Simulation summary

Fe3Mn [P-6m2, hexagonal] by PBEsol → density of states within about 0.2 eV of the Fermi level 1.198 states/eV per atom, mean Fermi velocity 3.210 10⁵ m/s
Mo3TeSe5, sheet by SCAN (remark: doubtful: it includes the strain energy of another functional's geometry) → energy of mixing from MoTe2 and MoSe2 as such sheets 6.812 meV/atom
Ca2N [R-3m, rhombohedral] by optB88-vdW → density of states within about 0.4 eV of the Fermi level 0.310 states/eV per atom
Ta2O5 [Cmmm, orthorhombic], Mo substitutional on Ta (Mo_Ta), 1/8 substitution by PBEsol → net spin moment of the cell 1 μB
WNbSe4 [Cm, monoclinic], two-dimensional (2D) nanosheet, N = 2 layers by LDA → density of states within about 0.2 eV of the Fermi level 0.556 states/eV per atom
BiY3Se4 [Pm-3m, cubic] by MACE-MPA-0 (machine-learned potential) → bulk modulus 68 GPa
(10-10)-oriented PdFe surface [P63/mmc, hexagonal], 9.3 Å thick by PBEsol → net moment 1.64 μB/atom
AlScIn2O4 [P-3m1, trigonal] by HSE03 → calculated gap between filled and empty levels 0.000 eV
MoSTe [Cm, monoclinic], two-dimensional (2D) nanosheet, thickness 1 layer by PBE+D3(BJ) → mean distance to the nearest neighbour 2.502 Å, height between the outermost atoms 3.723 Å, lattice constant a 3.324 Å, lattice constant b 5.705 Å
C [R-3m, rhombohedral], Ga substitutional (Ga_C), +0.5% biaxial strain in the (111) plane, 1/32 doping by PBEsol (remark: doubtful) → net spin moment of the cell 0.160 μB, largest spin moment on one atom 0.026 μB
ordered Al0.5Ga0.5Sb [P-4m2, tetragonal] by PBE → volume 30.1 Å³/atom
tetragonal BaO2 [I4/mmm], (110) surface, 8.0 Å film by PET-MAD-S 1.6+D3(BJ) (machine-learned potential) → surface energy 0.64 J/m2
ordered Ta0.5Nb0.5C [R-3m, rhombohedral], neutral Nb vacancy (V_Nb), vs. pure elements, 28 atoms/cell by r²SCAN+SOC (remark: doubtful: it includes the strain energy of another functional's geometry) → defect formation energy 3.85 eV
W2VSi6 [Immm, orthorhombic] by WC → density of states within about 0.2 eV of the Fermi level 0.303 states/eV per atom
ordered WSe0.25S1.75 [Cm, monoclinic], neutral S vacancy (V_S) (site 5 of 7), vs. pure elements, 24 atoms/cell by r²SCAN+D3(BJ) → defect formation energy 3.50 eV
(10-10)-oriented Ga2InNi6Mn3 surface [P-3m1, trigonal], 3.6 Å thick by PBE → surface energy 1.70 J/m2
SnCSi6 [R3m, rhombohedral] by PBEsol → lattice constant a 7.461 Å, lattice constant c 9.263 Å, density 3.338 g/cm³, mean distance to the nearest neighbour 2.157 Å, shortest distance between two atoms 2.000 Å
PdSeS [P213] by LAK (remark: doubtful: it includes the strain energy of another functional's geometry) → energy of mixing from PdSe2 and PdS2 in the Pa-3 structure 18.44 meV/atom
(10-10)-oriented NiAs-type CrTe surface, 3.5 Å thick by PBEsol → density of states within about 0.2 eV of the Fermi level 0.336 states/eV per atom, spin polarisation near the Fermi level 64.78 %, largest spin moment on one atom 3.397 μB
ordered InTe0.5Se0.5 [P4/mmm, tetragonal] by PET-MAD-S 1.6 (machine-learned potential) → bulk modulus 46 GPa
(111)-oriented fluorite-type CoSi2 surface, 6.1 Å thick by WC → work function 5.13 eV; vs experiment: CoSi2 (Fm-3m): work function 4.4 eV (approximate mid-value of reported values)
ordered W0.5Mo0.5N [Pmm2, orthorhombic], neutral H interstitial (H_i), calculated in a cell of 32 atoms by vdW-DF-cx → density of states within about 0.4 eV of the Fermi level 0.484 states/eV per atom
MgV2O6 [Amm2], neutral O vacancy (2-fold site), 36-atom cell, from the pure elements by r2SCAN (remark: doubtful: it includes the strain energy of another functional's geometry) → defect formation energy 4.82 eV
CuPt-ordered In0.5Ga0.5Sb, Sn substitutional on In (Sn_In), 25% Sn substitution by PBEsol → density of states within about 0.4 eV of the Fermi level 0.181 states/eV per atom
SnPbSe2 [P4/mmm] by r2SCAN (remark: doubtful: the cell and its end members may not have kept one structure) → energy of mixing from PbSe and SnSe in the Fm-3m structure 7.823 meV/atom
(11-20)-oriented CuPt-ordered InAs0.5Sb0.5 surface [R3m, rhombohedral], 8.9 Å thick by PBEsol+D3(BJ) → ionization energy 4.76 eV
PdRuSi4 [R-3m, rhombohedral], neutral Ru vacancy (V_Ru), vs. pure elements, 24 atoms/cell by r2SCAN → defect formation energy 1.75 eV
ZrHf5N6 [C2/m] by PBE → lattice constant a 16.71 Å, lattice constant b 3.211 Å, lattice constant c 5.568 Å, density 12.59 g/cm³, mean distance to the nearest neighbour 2.257 Å, β of the conventional cell 109.4 °
ordered In0.5Al0.5N [I-42d, tetragonal] by PBE+D3(BJ) → calculated widest gap near the Fermi level 1.602 eV, calculated gap between filled and empty levels 1.602 eV; vs experiment: In0.5Al0.5N (alloy, wurtzite, P63mc): optical gap 2.56 eV (film, sputtered on sapphire, degenerate n-type 10^20-10^21 cm-3, Burstein-Moss shifted)
InAl5P3As3 [Pm, monoclinic] by PET-OMAD-S (machine-learned potential) → energy of formation -0.43 eV/atom
chalcopyrite CuGaSe2 [I-42d], (110) surface, 8.0 Å film by PBEsol → ionization energy 5.20 eV
Heusler GaPd2Li by LAK (remark: doubtful) → density of states within about 0.4 eV of the Fermi level 0.345 states/eV per atom